## (001)-oriented MnAlSi surface in P4/nmm, 5.7 Å thick film
HSE results
remark: doubtful: it includes the strain energy of another functional's geometry
surface energy γ: 1.3 J m⁻²

## Ni3InSnS2 in R-3m, Sn_In (q = 0), 28 atoms per supercell, pure elements as reference
LDA results
remark: doubtful: it includes the strain energy of another functional's geometry
E_f: 0.2 eV

## Cr2Ir in Fd-3m
LAK results
electronic DOS in a window of about ±0.4 eV centered on the Fermi energy: 0.708 states/eV per atom

## (010)-oriented MnOF2 surface in P2_1/c, 9.8 Å thick film
PBEsol+DMFT results
largest persistent d-electron local moment in the paramagnet: 4.702 μB
highest instantaneous on-site magnetic moment of the d electrons: 4.737 μB